Calculated properties

Ba₃CaGa₃ [P6₃/mmc] | r²SCAN | interband ε2 (3 eV) 13 | interband ε2 (5 eV) 3.1
CuCm₃SnS₇ [P6₃] | r²SCAN | volume 22 Å³/atom
Ga₃Ge₂Mn₅ [Cmcm] | r²SCAN | log moment slope with log volume 1.23 | hydrostatic bulk modulus 64.3 GPa
AgBr₆Cu [P1̄] | r²SCAN+rVV10 | formation energy -0.2 eV/atom
NPZnZr [R3̄m] | r²SCAN | quadrupole coupling size (Zn) 12.3 MHz | highest NQR line (Zn) 3.68 MHz | field gradient Vzz (P) 2.52 ×10²¹ V/m² | field gradient's asymmetry (P) 0.00 | field gradient Vzz (N) -1.17 ×10²¹ V/m² | field gradient's asymmetry (N) 0.00
SrSc2Se4 [Cmcm] | r²SCAN+rVV10 | elastic constant (C11) 125 GPa | elastic constant (C12) 41.4 GPa | elastic constant (C13) 37.2 GPa | elastic constant (C22) 99.7 GPa | elastic constant (C23) 50.1 GPa | elastic constant (C33) 104 GPa
Al₄Cu₃La₂Zn [P4̄m2] | r²SCAN | reflectance (450 nm) 53 % | reflectance (550 nm) 51 % | reflectance (633 nm) 47 % | reflectance (650 nm) 47 %
BaFK₂Sb [P4/mmm] | r²SCAN+rVV10 | formation energy -1.8 eV/atom
Ge₃LaTi [P6₃/mmc] | r²SCAN | plasma frequency 2.74 eV | rms Fermi velocity 4.78 ×10⁵ m/s | resistivity times mean free path 34.7 ×10⁻¹⁶ Ω m² | lowest plasma frequency 2.70 eV | highest plasma frequency 2.82 eV | resistivity times mean free path along best axis 31.2 ×10⁻¹⁶ Ω m²
NbSb₂Sn₂Ti [P4mm] | r²SCAN | resistivity times mean free path along worst axis 96.7 ×10⁻¹⁶ Ω m²
InMgNi [Fddd] | r²SCAN | absorption of a small sphere in water (400 to 700 nm) 14 μm²/μm³ | absorption of a small sphere in water (700 to 1350 nm) 5.3 μm²/μm³
BMoV [Pnma] | r²SCAN | interband ε2 (0.5 eV) 56 | interband ε2 (0.75 eV) 51 | interband ε2 (1 eV) 47 | interband ε2 (1.25 eV) 40 | interband ε2 (1.5 eV) 33 | interband ε2 (2 eV) 26